Calculated properties

| compound | space group | case | functional | vacancy-induced change in total magnetic moment [Bohr magnetons] |
|---|---|---|---|---|
| K2Sb4S7 | C2/c | neutral S-site vacancy (V_S) | DFT (r2SCAN) | 0.00 |
| Li2NiW2O8 | P-1 | neutral W-site vacancy (V_W) | r2SCAN+U | 0.00 |
| LaGaTe2 | Cmcm | neutral Ga vacancy | DFT (r2SCAN) | 0.00 |
| CsBi5Te8 | C2/m | neutral Bi-site vacancy (V_Bi) | r2SCAN+rVV10 | 1 |